[r2SCAN ΔSCF on r2SCAN+rVV10 geometries] a-HfO2 (6.7 OH/nm²), surface Hf atom (bonded to 6 O, and to O of the adsorbate; 1.5 Å below the adsorbate-free surface's top heavy atom) beside intact adsorbed HCHO, at a coverage of 0.84/nm² (remark: its lab check passed, but had no case like this; one small patch, and a learned potential made the glass; at best metastable, as a reacted form is lower; a bond of the surface opens; less sure for a transition metal in a compound): hafnium 4f7/2 core-electron binding energy shift (ΔCEBE) from the same level in the substrate = 0.89 eV, initial-state Hf 4f7/2 chemical shift referenced to the substrate signal = 0.60 eV, Hf 4f7/2 final-state shift vs. the substrate line = 0.29 eV
[r2SCAN ΔSCF on r2SCAN+rVV10 geometries] α-Al2O3 (0001) (hydroxylated, bridging OH: 15.3 nm⁻²), Hf atom (in a molecule with no bond to the surface; bonded to 4 N) of intact adsorbed Hf(NEt2)4, at a coverage of 0.73/nm² (remark: not checked against measurements; less sure for a transition metal in a compound): core-level Hf 4f7/2 binding-energy shift (relative to Hf bonded to 4 N in gaseous Hf(NEt2)4) = -0.47 eV, initial-state part of the Hf 4f7/2 shift (relative to Hf bonded to 4 N in gaseous Hf(NEt2)4) = 0.15 eV, final-state (screening) part of the Hf 4f7/2 shift (relative to Hf bonded to 4 N in gaseous Hf(NEt2)4) = -0.62 eV
[HSE06 ΔSCF on r2SCAN+rVV10 geometries] hydroxylated hexagonal La2O3(0001), with 10.0 OH per nm², Hf atom (in C7H11HfN; bonded to N and 5 C, and to 2 O of the surface) of the adsorbed product of the step O-H* + O-Hf(C5H5)(NMe2)2* → (O)2Hf(C5H5)(NMe2)* + HNMe2 (earlier: HfCp(NMe2)3 binds at O-H and loses NMe2 as HNMe2), coverage 0.83 per nm² (remark: not checked against measurements; one of several forms of this termination; the surface is metastable, as it has a lower form; the product may have lower forms; a little less sure, as it converged slowly; less sure for a transition metal in a compound): shift in Hf 4f7/2 binding energy from that of Hf bound to 3 N and 5 C in tris(dimethylamido)cyclopentadienylhafnium vapour = -1.17 eV
[HSE06 ΔSCF on r2SCAN+rVV10 geometries] hydroxylated monoclinic ZrO2(-111), with 2.3 terminal OH, 2.3 bridging OH and 2.3 H2O per nm², Hf atom (in C9H24HfN3; bonded to 3 N, and to 3 O of the surface) of the adsorbed product of the step O-H* + Hf(NEtMe)4 → O-Hf(NEtMe)3* + HNEtMe, coverage 0.75 per nm² (remark: not checked against measurements; the product may have lower forms; less sure for a transition metal in a compound): Hf 4f7/2 XPS chemical shift vs. Hf bonded to 4 N in TEMAHf vapor = 0.38 eV